With GGA-PBEsol, we obtain for In$_{2}$GaN$_{3}$ [I4/mmm] a calculated electronic band gap of 0.2 eV.
With EAM (force field), we obtain for Fe2Pt3PdNi2 [Pmm2] (-1.6% uniaxial strain along [001]) an energy difference ΔE with respect to the unstrained lattice of 0.581 meV/atom and an applied uniaxial stress (σ > 0 for tension) of -0.852 GPa.
With GGA-PBE, we obtain for CoPtGeSi [Pmn21] an average volume per atom of 14 Å³/atom.
Calculations on CdCl2-type NiCl2 [R-3m] (-3% biaxial strain in the (0001) plane, other dimensions held) with vdW-DF-C09 yield a total magnetic moment per atom of 0.7 μB per atom.
With LAK, we obtain for Si$_{2}$C$_{3}$ [I-4m2] (under uniaxial strain of -2.4% in the [001] direction) (remark: doubtful) a directionally averaged hole effective mass (harmonic mean) of 0.876 m₀.
With PBE+D3(BJ), we obtain for AlB$_{7}$P$_{8}$ [P-6m2] an average volume per atom of 16 Å³/atom.
With PET-OMat-S (machine-learned potential), we obtain for TaNbSi2C4 [P3m1] (P3m1 order with 20% unlike pairs) a ΔH$_{f}$ of 0.0 eV per atom.
With r²SCAN, we obtain for stannite Cu2CdGeSe4 [I-42m] (+1.5% biaxial strain in the (110) plane) an energy difference ΔE with respect to the unstrained lattice of 3.367 meV/atom and an average in-plane normal stress (+ tensile, − compressive) of 1.609 GPa.
Calculations on ordered AlSe$_{0.75}$S$_{0.25}$ [P3m1] (biaxially strained by +1.6% in the (0001) plane, cell otherwise fixed) with PBE+D3(BJ) (remark: without LO-TO splitting) yield a maximum zone-center phonon frequency (no LO-TO splitting) of 462 cm-1.
With LAK, we obtain for sodium rhenate(VII) [I4$_{1}$/a] a directionally averaged hole effective mass (harmonic mean) of 2.944 m₀.
With GGA-PBEsol, we obtain for ordered Sc$_{0.5}$Ga$_{0.5}$N [P4/mmm] (fixed ScInN$_{2}$ cell) an average nearest-neighbor distance of 2.272 angstrom and an average Ga-site bond length (6 nearest neighbors) of 2.282 angstrom.
Calculations on h-boron nitride (under uniaxial strain of -1.5% in the [1-100] direction) with GFN1-xTB (tight binding) yield an energy difference ΔE with respect to the unstrained lattice of 5.082 meV/atom and an applied uniaxial stress (σ > 0 for tension) of -11.87 GPa.
Experimentally, unstrained SnS (orthorhombic, Pnma) has an electron mass of 0.45 m_e (density-of-states). Calculations on TlI-type stannous sulfide (under uniaxial strain of +2.4% in the [001] direction) with LDA yield a CBM effective mass of 0.20 m₀.
Calculations on InAg$_{7}$O$_{4}$ [P2/m] with SevenNet-l3i5 (machine-learned potential) yield a VRH shear modulus G of 3.92 GPa and a VRH Young's modulus of 11.37 GPa.
With PET-OMAD-S+D3(BJ) (machine-learned potential), we obtain for ordered AlSb$_{0.5}$As$_{0.5}$ [P-4m2] (P222 configuration) an energy relative to the P-4m2 ordering of 0.065 meV/atom.
With LDA, we obtain for NbMoN [P3m1] a ΔH$_{f}$ of -0.9 eV per atom.